Calculated properties

Crystal  Space group  Method  Remark  Result
ZrScFePd  No. 139  HSE  doubtful  highest Γ-point phonon frequency of the simulation cell 241.2 cm⁻¹; Zr2FePd–Sc2FePd mixing energy (P4/mmm endmembers as reference) -68.58 meV per atom
Mg3TeS2  Cmc21  r²SCAN  -  highest Γ-point phonon frequency of the simulation cell 340.2 cm⁻¹; MgTe–MgS mixing energy (P63mc endmembers as reference) 21.33 meV per atom
NaLi2I3Br6  No. 12  PET-OMat-S (machine-learned potential)  -  highest Γ-point phonon frequency of the simulation cell 207.1 cm⁻¹; NaIBr2–LiIBr2 mixing energy (R-3m endmembers as reference) 0.217 meV per atom
TaPd2Al  No. 123  PET-OMAD-S (machine-learned potential)  -  highest Γ-point phonon frequency of the simulation cell 336.6 cm⁻¹
SrMg2Sb2  I4/mmm  PBEsol+D3(BJ)  -  highest Γ-point phonon frequency of the simulation cell 320.9 cm⁻¹
SnSi3Ge4  No. 215  SOGGA11  -  highest Γ-point phonon frequency of the simulation cell 378.5 cm⁻¹; SiGe–SnGe mixing energy (F-43m endmembers as reference) 38.82 meV per atom
BaSrPb2O6  No. 121  r²SCAN  -  highest Γ-point phonon frequency of the simulation cell 629.3 cm⁻¹
ZnInAlSeS3  No. 1  HSE  -  highest Γ-point phonon frequency of the simulation cell 444.7 cm⁻¹; ZnInAlS4–ZnInAlSe4 mixing energy (I-4 endmembers as reference) 2.985 meV per atom
SrLaAu4  No. 65  PET-OMat-S (machine-learned potential)  -  highest Γ-point phonon frequency of the simulation cell 128.9 cm⁻¹
TlBiO4  No. 65  GGA-PBEsol  doubtful: a reported test of magnetic order or of stability may not show what is said of it  highest Γ-point phonon frequency of the simulation cell 596.8 cm⁻¹
ScBrCl2  No. 1  HSE06+D3  -  highest Γ-point phonon frequency of the simulation cell 348.9 cm⁻¹; ScBr3–ScCl3 mixing energy (R-3 endmembers as reference) 2.615 meV per atom
NaSr2O6I  No. 225  DFT-LDA  -  highest Γ-point phonon frequency of the simulation cell 778.1 cm⁻¹
H2InI2Br3  No. 1  r2SCAN+D3(BJ)  -  highest Γ-point phonon frequency of the simulation cell 2133 cm⁻¹; H2InI5–H2InBr5 mixing energy (P1 endmembers as reference) 11.14 meV per atom
HgPb3S4  No. 215  GGA-PBEsol  -  highest Γ-point phonon frequency of the simulation cell 251.4 cm⁻¹
Ba3As2  No. 164  WC  -  highest Γ-point phonon frequency of the simulation cell 139.0 cm⁻¹
CaZnMo2O8  No. 82  MACE-MPA-0 (machine-learned potential)  -  highest Γ-point phonon frequency of the simulation cell 835.1 cm⁻¹